First-principles data

| formula | symmetry | case | functional | result |
|---|---|---|---|---|
| ZrOsCoGa | F-43m | - | r²SCAN | elastic stiffness coefficient c$_{44}$ 103.0 GPa; Voigt-Reuss-Hill Poisson ratio ν$_{VRH}$ 0.301; longitudinal wave velocity of the polycrystalline aggregate 5.400 km/s; v$_{t}$ (polycrystal) 2.883 km/s; Debye temperature derived from elastic moduli 390.8 K |
| thallium scandium fluoride TlScF$_{6}$ | #148 | - | SevenNet-0 (machine-learned potential) | elastic stiffness coefficient c$_{44}$ 43.26 GPa; Voigt-Reuss-Hill Poisson ratio ν$_{VRH}$ 0.171; longitudinal wave velocity of the polycrystalline aggregate 3.846 km/s; v$_{t}$ (polycrystal) 2.423 km/s; Debye temperature derived from elastic moduli 301.5 K |
| rubidium potassium sodium arsenide RbKNaAs | #186 | in the unit cell of RbKNaSb | SOGGA | elastic stiffness coefficient c$_{44}$ 6.99 GPa; Voigt-Reuss-Hill Poisson ratio ν$_{VRH}$ 0.236; longitudinal wave velocity of the polycrystalline aggregate 2.482 km/s; v$_{t}$ (polycrystal) 1.458 km/s; Debye temperature derived from elastic moduli 142.7 K |
| BaCdPt intermetallic | #129 | - | r²SCAN | elastic stiffness coefficient c$_{44}$ 24.08 GPa; Voigt-Reuss-Hill Poisson ratio ν$_{VRH}$ 0.329; longitudinal wave velocity of the polycrystalline aggregate 2.825 km/s; v$_{t}$ (polycrystal) 1.427 km/s; Debye temperature derived from elastic moduli 158.1 K |
| InSH | #187 | in the unit cell of ScSH | PET-OMAD-S (machine-learned potential) | elastic stiffness coefficient c$_{44}$ 28.76 GPa; Voigt-Reuss-Hill Poisson ratio ν$_{VRH}$ 0.428; longitudinal wave velocity of the polycrystalline aggregate 5.788 km/s; v$_{t}$ (polycrystal) 2.055 km/s; Debye temperature derived from elastic moduli 303.5 K |
| PuF3 | P63/m | - | SevenNet-0 (machine-learned potential) | elastic stiffness coefficient c$_{44}$ 28.38 GPa; Voigt-Reuss-Hill Poisson ratio ν$_{VRH}$ 0.331; longitudinal wave velocity of the polycrystalline aggregate 3.152 km/s; v$_{t}$ (polycrystal) 1.584 km/s; Debye temperature derived from elastic moduli 208.6 K |
| Hf5RhIr4 | P4/mmm | - | MACE-MPA-0 (machine-learned potential) | elastic stiffness coefficient c$_{44}$ 61.83 GPa; Voigt-Reuss-Hill Poisson ratio ν$_{VRH}$ 0.430 |
| V4NO | I41md | - | PET-OMat-S (machine-learned potential) | elastic stiffness coefficient c$_{44}$ 107.1 GPa; Voigt-Reuss-Hill Poisson ratio ν$_{VRH}$ 0.152; longitudinal wave velocity of the polycrystalline aggregate 6.975 km/s; v$_{t}$ (polycrystal) 4.467 km/s; Debye temperature derived from elastic moduli 636.3 K |
| HfZr4In | P4/mmm | - | PET-OMat-S (machine-learned potential) | elastic stiffness coefficient c$_{44}$ 45.62 GPa; Voigt-Reuss-Hill Poisson ratio ν$_{VRH}$ 0.344; longitudinal wave velocity of the polycrystalline aggregate 3.972 km/s; v$_{t}$ (polycrystal) 1.937 km/s; Debye temperature derived from elastic moduli 228.1 K |
| Pd$_{2}$CuAl$_{4}$ intermetallic | #166 | - | SevenNet-0 (machine-learned potential) | elastic stiffness coefficient c$_{44}$ 14.47 GPa; Voigt-Reuss-Hill Poisson ratio ν$_{VRH}$ 0.436; longitudinal wave velocity of the polycrystalline aggregate 5.075 km/s; v$_{t}$ (polycrystal) 1.714 km/s; Debye temperature derived from elastic moduli 233.3 K |
| Ti3GaVSe8 | R3m | - | PET-OMat-S (machine-learned potential) | elastic stiffness coefficient c$_{44}$ 26.94 GPa; Voigt-Reuss-Hill Poisson ratio ν$_{VRH}$ 0.248; longitudinal wave velocity of the polycrystalline aggregate 4.125 km/s; v$_{t}$ (polycrystal) 2.388 km/s; Debye temperature derived from elastic moduli 280.7 K |
| titanium manganese selenide Ti$_{4}$MnSe$_{8}$ | #166 | - | PET-OMat-S (machine-learned potential) | elastic stiffness coefficient c$_{44}$ 19.13 GPa; Voigt-Reuss-Hill Poisson ratio ν$_{VRH}$ 0.243; longitudinal wave velocity of the polycrystalline aggregate 3.842 km/s; v$_{t}$ (polycrystal) 2.239 km/s; Debye temperature derived from elastic moduli 264.1 K |
| MoSeTe | #156 | - | r2SCAN+rVV10 | elastic stiffness coefficient c$_{44}$ 9.05 GPa; Voigt-Reuss-Hill Poisson ratio ν$_{VRH}$ 0.248 |
| In2LaNaI6 | R3 | - | PET-OMat-S (machine-learned potential) | elastic stiffness coefficient c$_{44}$ 4.36 GPa; Voigt-Reuss-Hill Poisson ratio ν$_{VRH}$ 0.370; longitudinal wave velocity of the polycrystalline aggregate 1.919 km/s; v$_{t}$ (polycrystal) 0.870 km/s; Debye temperature derived from elastic moduli 81.04 K |
| CoNi$_{2}$Hg intermetallic | #123 | - | PET-OMat-S (machine-learned potential) | elastic stiffness coefficient c$_{44}$ 63.88 GPa; Voigt-Reuss-Hill Poisson ratio ν$_{VRH}$ 0.359; longitudinal wave velocity of the polycrystalline aggregate 4.165 km/s; v$_{t}$ (polycrystal) 1.952 km/s; Debye temperature derived from elastic moduli 275.8 K |
| ordered In$_{0.2}$Al$_{0.8}$P$_{0.2}$As$_{0.8}$ | #160 | - | MACE-MPA-0 (machine-learned potential) | elastic stiffness coefficient c$_{44}$ 26.62 GPa; Voigt-Reuss-Hill Poisson ratio ν$_{VRH}$ 0.318; empirical Vickers hardness estimate 4.762 GPa; longitudinal wave velocity of the polycrystalline aggregate 5.539 km/s; v$_{t}$ (polycrystal) 2.860 km/s; Debye temperature derived from elastic moduli 331.3 K |
| Hf$_{2}$V$_{3}$Co intermetallic | #166 | - | MACE-MPA-0 (machine-learned potential) | elastic stiffness coefficient c$_{44}$ 49.57 GPa; Voigt-Reuss-Hill Poisson ratio ν$_{VRH}$ 0.355; longitudinal wave velocity of the polycrystalline aggregate 4.667 km/s; v$_{t}$ (polycrystal) 2.211 km/s; Debye temperature derived from elastic moduli 296.3 K |
| Po$_{3}$Sb$_{2}$ | #166 | - | PET-MAD-S 1.6+D3(BJ) (machine-learned potential) | elastic stiffness coefficient c$_{44}$ 25.06 GPa; Voigt-Reuss-Hill Poisson ratio ν$_{VRH}$ 0.342 |
| MgYRh$_{2}$Ga$_{2}$ intermetallic | #164 | - | MACE-MPA-0 (machine-learned potential) | elastic stiffness coefficient c$_{44}$ 41.01 GPa; Voigt-Reuss-Hill Poisson ratio ν$_{VRH}$ 0.307; longitudinal wave velocity of the polycrystalline aggregate 4.491 km/s; v$_{t}$ (polycrystal) 2.372 km/s; Debye temperature derived from elastic moduli 300.8 K |
| tungsten molybdenum germanide W$_{4}$MoGe$_{3}$ | #140 | in the unit cell of Nb$_{4}$MoGe$_{3}$ | PET-MAD-S 1.6 (machine-learned potential) | elastic stiffness coefficient c$_{44}$ 41.66 GPa; Voigt-Reuss-Hill Poisson ratio ν$_{VRH}$ 0.325; longitudinal wave velocity of the polycrystalline aggregate 4.125 km/s; v$_{t}$ (polycrystal) 2.102 km/s; Debye temperature derived from elastic moduli 276.4 K |
| ordered Sc$_{0.2}$In$_{0.6}$Al$_{0.2}$N | #160 | - | SevenNet-0 (machine-learned potential) | elastic stiffness coefficient c$_{44}$ 42.32 GPa; Voigt-Reuss-Hill Poisson ratio ν$_{VRH}$ 0.326; longitudinal wave velocity of the polycrystalline aggregate 6.019 km/s; v$_{t}$ (polycrystal) 3.056 km/s; Debye temperature derived from elastic moduli 416.1 K |
| TaAlCo$_{4}$Mo$_{2}$ intermetallic | #115 | - | PET-OMat-S (machine-learned potential) | elastic stiffness coefficient c$_{44}$ 95.97 GPa; Voigt-Reuss-Hill Poisson ratio ν$_{VRH}$ 0.373; longitudinal wave velocity of the polycrystalline aggregate 5.023 km/s; v$_{t}$ (polycrystal) 2.259 km/s; Debye temperature derived from elastic moduli 321.8 K |
| Ga2AsTe | P63/mmc | - | MACE-MPA-0 (machine-learned potential) | elastic stiffness coefficient c$_{44}$ 16.65 GPa; Voigt-Reuss-Hill Poisson ratio ν$_{VRH}$ 0.349; longitudinal wave velocity of the polycrystalline aggregate 3.645 km/s; v$_{t}$ (polycrystal) 1.757 km/s; Debye temperature derived from elastic moduli 208.6 K |
| Ga$_{2}$NiCo$_{2}$PtFe$_{2}$ | #115 | - | SevenNet-l3i5 (machine-learned potential) | elastic stiffness coefficient c$_{44}$ 70.20 GPa; Voigt-Reuss-Hill Poisson ratio ν$_{VRH}$ 0.379; longitudinal wave velocity of the polycrystalline aggregate 4.736 km/s; v$_{t}$ (polycrystal) 2.088 km/s; Debye temperature derived from elastic moduli 302.0 K |